{"formula": "SiC", "sg": "P6_3mc", "case": "N on C's site at the Si core of the Frank partial of vacancy type, 4H polytype, b = 1/4[0001], u = ⟨11-20⟩, stacking-fault plane (0001), lowest-energy core model found, linear defect density 1 per 12.3 Å", "xc": "HSE06 on r2SCAN geometries", "remark": "not checked against measurements", "most stable charge state (at the core, Fermi level at mid-gap) [e]": 1, "most stable charge state (in the bulk, Fermi level at mid-gap) [e]": 1, "transition level above the bulk valence band (+1/0, at the core) [eV]": 1.81}
{"formula": "extra Ir atom in borophosphosilicate glass with 3 B and 2 P per 14 Si", "case": "E_F = E_g/2 above the VBM", "xc": "HSE06 on r2SCAN geometries", "remark": "not checked against measurements; the glass is a bond-switching model", "most stable charge state [e]": 0.00}
{"formula": "Si", "sg": "Fd-3m", "case": "Mo on Si's site at the 30° Shockley partial, Burgers vector 1/6⟨112⟩, line along ⟨110⟩, glide plane (111), core structure: glide set, with its core atoms paired along the line, one defect per 15.4 Å of line", "xc": "HSE06 on r2SCAN geometries", "remark": "not checked against measurements", "most stable charge state (at the core, Fermi level at mid-gap) [e]": 0.00, "most stable charge state (in the bulk, Fermi level at mid-gap) [e]": 0.00, "transition level above the bulk valence band (+1/0, at the core) [eV]": 0.44, "transition level above the bulk valence band (0/-1, at the core) [eV]": 0.75, "transition level above the bulk valence band (0/-1, in the bulk) [eV]": 1.12}
{"formula": "gallium arsenide (GaAs)", "sg": "F-43m", "case": "Si on As's site at the Ga core of the Lomer edge dislocation, Burgers vector 1/2⟨110⟩, line along ⟨110⟩, glide plane (001), core structure: 5/7 ring, one defect per 16.0 Å of line", "xc": "HSE06 on r2SCAN geometries", "remark": "not checked against measurements; the crystal between the cell's cores is strongly sheared", "most stable charge state (at the core, Fermi level 47% of the way up the gap) [e]": -1, "most stable charge state (in the bulk, Fermi level 47% of the way up the gap) [e]": -1}
{"formula": "an extra Ag atom in hydrogenated amorphous silicon nitride (SiN:H) with 20% H", "case": "Fermi level at mid-gap", "xc": "r2SCAN+rVV10 on r2SCAN geometries", "remark": "not checked against measurements; the glass is a bond-switching model; the guest binds to a flaw of the glass in some cells", "most stable charge state [e]": 1}
{"formula": "ruthenium interstitial in amorphous Y2O3", "case": "E_F = E_g/2 above the VBM", "xc": "DD-PBE0 on r2SCAN geometries", "remark": "not checked against measurements; a learned potential made the glass", "most stable charge state [e]": 2}
{"formula": "Ge", "sg": "Fd-3m", "case": "In on Ge's site at the 30° Shockley partial, Burgers vector 1/6⟨112⟩, line along ⟨110⟩, glide plane (111), core structure: glide set, with its core atoms paired along the line, one defect per 16.1 Å of line", "xc": "HSE06 on r2SCAN geometries", "remark": "not checked against measurements; an electronic state is unsure", "most stable charge state (at the core, Fermi level at mid-gap) [e]": -1, "most stable charge state (in the bulk, Fermi level at mid-gap) [e]": -1}
{"formula": "Co_i in a-C:H with 36 at.% H", "case": "E_F = E_g/2 above the VBM", "xc": "PBEsol on r2SCAN geometries", "remark": "not checked against measurements; the glass is a bond-switching model; charge or spin leaves the guest in some cells; this method may prefer other sites", "most stable charge state [e]": 0.00}
{"formula": "titanium interstitial in amorphous Al2O3", "case": "E_F = E_g/2 above the VBM", "xc": "PBEsol on r2SCAN geometries", "remark": "not checked against measurements; a learned potential made the glass", "most stable charge state [e]": 3}
{"formula": "palladium interstitial in amorphous Si3N4", "case": "E_F = E_g/2 above the VBM", "xc": "DD-PBE0 on r2SCAN geometries", "remark": "not checked against measurements; a learned potential made the glass; the guest binds to a flaw of the glass in some cells", "most stable charge state [e]": 0.00}
{"formula": "extra molybdenum atom in a bond-switched, ordinary-density glassy SiO2 model", "case": "E_F = E_g/2 above the VBM", "xc": "PBEsol on r2SCAN geometries", "remark": "not checked against measurements; the glass is a bond-switching model", "most stable charge state [e]": 1}